Calculated properties

PBE run on Ti2Ta2CN (space group No. 35), superlattice with a 2 + 2 repeat finished: volume = 13.3 Å³/atom